DFT results

formula	case	functional	remark	activation barrier from the adsorbed reactant [eV]
reaction RuO(chd)* → Ru(chd)* + O* on Ru(10-15) precovered with 11.8 O per nm²	1.35 nm² cell, chd: 1,3-cyclohexadiene	RPBE//rev-vdW-DF2	the layer rearranges into a higher form than its reference, and a lower one may exist; an adsorbed state may be short-lived; the search may have missed a lower arrangement of the layer	0.12
H loss from adsorbed cyclopentadienyl to give cyclo[CCHCHCHCH]* and H* on Rh(100)	-	optB88-vdW//rev-vdW-DF2	the same calculation in rev-vdW-DF2 missed its lab check	1.41
reaction IrO(EtCp)* → IrO* + (EtCp)* on Ir(100)	-	rev-vdW-DF2	this method missed its lab check; an adsorbate's ring lies on the surface, and has nearly left its metal	0.43
reaction MoH2Cp2* → MoH2(cyclo[CCHCHCHCH])(Cp)* + H* on Mo(321)	-	RPBE//rev-vdW-DF2	an adsorbate's ring lies on the surface, and has nearly left its metal; it probably has a faster way to split	0.81
reaction AlH(hfac)* → AlH* + hfac* on Al/Cu-terminated θ-CuAl2(101)	hfac: hexafluoroacetylacetonate	r2SCAN+rVV10//rev-vdW-DF2	the same calculation in rev-vdW-DF2 missed its lab check; the saddle has no imaginary mode on a rigid slab	1.43